Computed values

Within r²SCAN+rVV10 with HSE06 band edges, the cubic Cs2PtCl6(111)/β-PbF2(111) interface is found to have a hole barrier from Cs2PtCl6 into PbF2 of -0.176 eV and an electron barrier from PbF2 into Cs2PtCl6 of -2.45 eV.
Within r²SCAN+rVV10, bcc Li(100) on top of B20 PdGa(100) is found to have an interface separation energy of 1.92 J/m², a shortest interatomic distance across the interface of 2.52 Å and a Φ(Li) − Φ(PdGa) of -1.50 eV.
half-Heusler LiAlSi(100) on top of cubic CaSe(100) was studied in r²SCAN+rVV10, where its interface separation energy equals 1.25 J/m², its shortest interatomic distance across the interface equals 2.48 Å and its interfacial dipole shift equals 1.32 eV.
Pm-3m CuAu3(100) on Fm-3m TiN(100) was studied in r²SCAN+rVV10, where its interface separation energy equals 1.69 J/m², its shortest interatomic distance across the interface equals 1.96 Å and its Φ(CuAu3) − Φ(TiN) equals 2.15 eV.
Within r²SCAN+rVV10, monoclinic Cu2SnS3(010) on top of tetragonal CuAlS2(110) is found to have an interface separation energy of 1.44 J/m², a shortest interatomic distance across the interface of 2.25 Å and an interfacial dipole shift of 0.361 eV.
Fm-3m Pt(110) on F-43m GaN(110) was studied in r²SCAN+rVV10 (remark: this method failed a lab check: work of separation), where its interface separation energy equals 2.42 J/m².
Within HSE06 + SOC, GaAs/GaAsSb (Sb fraction 0.375), (001) orientation, at the in-plane lattice constant of GaAs is found to have an electron barrier from GaAs into GaAs0.625Sb0.375 of 0.103 eV, a hole barrier from GaAs into GaAs0.625Sb0.375 of -0.549 eV, a theoretical E_g(GaAs) of 1.30 eV and a theoretical E_g(GaAs0.625Sb0.375) of 0.859 eV.
orthorhombic Nb3B4 in Immm, no. 71 was studied in r2SCAN, where its net magnetization equals 0.00 Bohr magnetons per atom.
Within r²SCAN+rVV10, orthorhombic CrB(010) on top of cubic GeTe(100) is found to have a shortest interatomic distance across the interface of 2.32 Å and an interfacial dipole shift of -0.152 eV.
In0.6875Al0.0625Ga0.25As/InP, (001) orientation, at the in-plane lattice constant of InP was studied in HSE06 + SOC, where its electron barrier from In0.6875Al0.0625Ga0.25As into InP equals 0.321 eV, its hole barrier from In0.6875Al0.0625Ga0.25As into InP equals 0.464 eV, its theoretical E_g(In0.6875Al0.0625Ga0.25As) equals 0.600 eV and its theoretical E_g(InP) equals 1.38 eV.
Within r²SCAN+rVV10, L10 MnPt(001) on top of hexagonal WC(10-10) is found to have an interface separation energy of 4.62 J/m², a shortest interatomic distance across the interface of 2.07 Å and a Φ(MnPt) − Φ(WC) of -1.12 eV.
a fcc Pb(110)/tetragonal SnO2(110) Schottky contact, coincidence cell 3 was studied in r²SCAN+rVV10 with HSE06 band edges (remark: this method failed a lab check: a barrier's change between two metals on one substrate), where its electron barrier height equals -0.320 eV and its hole barrier height equals 3.17 eV.
the β-Zr2N2S(0001)/hexagonal ZnO(10-10) interface was studied in r²SCAN+rVV10 with HSE06 band edges, where its hole barrier from Zr2N2S into ZnO equals 1.57 eV and its electron barrier from ZnO into Zr2N2S equals 0.479 eV.
Within r²SCAN+rVV10, γ-Sr2GeSe4(010) on top of monoclinic As2Te3(001) is found to have an interface separation energy of 0.408 J/m², a shortest interatomic distance across the interface of 2.69 Å and an interfacial dipole shift of -0.818 eV.
bcc Na(110) on top of pyrochlore Bi2Ru2O7(110) was studied in r²SCAN+rVV10, where its interface separation energy equals 1.75 J/m², its shortest interatomic distance across the interface equals 2.23 Å and its Φ(Na) − Φ(Bi2Ru2O7) equals -1.60 eV.
CsCl-type ThTe(110) on top of cubic Mg2Ge(111) was studied in r²SCAN+rVV10, where its shortest interatomic distance across the interface equals 2.76 Å and its interfacial dipole shift equals -0.288 eV.